According to CCSD(T)//PBE0-D3(BJ), the gas-phase reaction BH2(NEtMe) → BH3 + MeN=CHMe (remark: not checked against measurements) has a reaction enthalpy at 298 K of 235.5 kJ/mol.
According to PBEsol, wurtzite GaN with Gd on 16.7% of the cation sites ((0001) film at -2% biaxial strain, one quasi-random Ga40Gd8N48 cell, uniform polarization reversal through the layered hexagonal structure) (remark: not checked against measurements) has a switching barrier of 503.1 meV per formula unit and an energy of the reversed state relative to the start, with the dopants left in place of 5.2 meV per formula unit.